DD-PBE0 on HSE06 geometries predicts that Mg_C–Al_C in carbon (Fd3̄m) (charge 0, spin 1/2, about Cs symmetry, nucleus: Mg with 9 C at 1.82 to 2.09 Å and 1 Al at 2.16 Å, part of the defect, 3.59 Å from the atom with the most spin) (remark: the isotropic part lacks core polarization) has an isotropic part of the ²⁵Mg hyperfine tensor of 1.39 MHz and a ²⁵Mg axial hyperfine parameter b (A∥ = a + 2b) of -0.76 MHz.
r²SCAN on HSE06 geometries gives Zr_Hf–Mg_Hf in monoclinic hafnium oxide (charge -1, spin 1/2, about C1 symmetry, nucleus: Mg with 6 O at 2.02 to 2.24 Å, part of the defect, 2.17 Å from the atom with the most spin) (remark: this charge is never the stable one; the isotropic part lacks core polarization) an isotropic part of the ²⁵Mg hyperfine tensor of 1.96 MHz and a ²⁵Mg axial hyperfine parameter b (A∥ = a + 2b) of -0.19 MHz.
HSE06 gives Hᵢ–Li_Mg in magnesium oxide (Fm3̄m) (charge -1, spin 1/2, about C3v symmetry, nucleus: Mg with 6 O at 1.98 to 2.12 Å, 3.62 Å from the atom with the most spin, mean of 3 alike) (remark: this charge is never the stable one; the isotropic part lacks core polarization) an isotropic part of the ²⁵Mg hyperfine tensor of -2.70 MHz and a ²⁵Mg axial hyperfine parameter b (A∥ = a + 2b) of -0.32 MHz.
HSE06 gives Mg on Si's site next to interstitial Cu in α-quartz SiO2 (P3221) (charge +2, spin 3/2, about C1 symmetry, nucleus: Mg with 4 O at 1.91 to 1.95 Å, part of the defect, 1.95 Å from the atom with the most spin) (remark: the isotropic part lacks core polarization) an isotropic part of the ²⁵Mg hyperfine tensor of 2.74 MHz and a ²⁵Mg axial hyperfine parameter b (A∥ = a + 2b) of 0.06 MHz.
PBEsol on HSE06 geometries gives Mg on Al's site next to interstitial H in theta-Al2O3 (C2/m) (charge -1, spin 1/2, on the Al site with 6 O at a mean 1.93 Å, about C1 symmetry, nucleus: Mg with 6 O at 1.97 to 2.12 Å, part of the defect, 2.52 Å from the atom with the most spin) (remark: this charge is never the stable one; the isotropic part lacks core polarization) an isotropic part of the ²⁵Mg hyperfine tensor of 0.84 MHz and a ²⁵Mg axial hyperfine parameter b (A∥ = a + 2b) of -0.14 MHz.
DD-PBE0 on HSE06 geometries predicts that Al on Ti's site next to Mg on Ti's site in rutile TiO2 (P42/mnm) (charge 0, spin 1/2, about C1 symmetry, nucleus: Mg with 6 O at 1.99 to 2.29 Å, part of the defect, 2.98 Å from the atom with the most spin) (remark: a lower, rearranged state exists; the isotropic part lacks core polarization) has an isotropic part of the ²⁵Mg hyperfine tensor of 0.10 MHz and a ²⁵Mg axial hyperfine parameter b (A∥ = a + 2b) of -0.43 MHz.
DD-PBE0 on HSE06 geometries predicts that Ga on Al's site next to Mg on Al's site in wurtzite AlN (P63mc) (charge 0, spin 1/2, about Cs symmetry, nucleus: Mg with 4 N at 1.99 to 2.24 Å, part of the defect, 2.24 Å from the atom with the most spin) (remark: the isotropic part lacks core polarization) has an isotropic part of the ²⁵Mg hyperfine tensor of 8.76 MHz and a ²⁵Mg axial hyperfine parameter b (A∥ = a + 2b) of -1.77 MHz.